First-principles data

r2SCAN meta-GGA predicts that HfCu2Ga2 in I4/mmm, #139 has a CIE L* of 75, an a* (CIELAB colour) of -3, a CIELAB yellow-blue coordinate b* of 11 and a C* (CIELAB color) of 11.
r2SCAN+rVV10 gives Ra4CaS5 in R-3m, #166 a 3p orbital population per S atom (occupied states) of 5.5 and a centroid of the occupied S 3p PDOS (E_VBM = 0) of -0.82 eV.
HSE06 hybrid DFT gives Pb2MnBr6 in C2/m a calculated lowest direct bandgap of 3.74 eV and a calculated E_gap with SO coupling of 3.14 eV.
r2SCAN meta-GGA predicts that SrPtCuAs2 in P4/nmm, #129 has a volume per atom of 19.6 Å³/atom.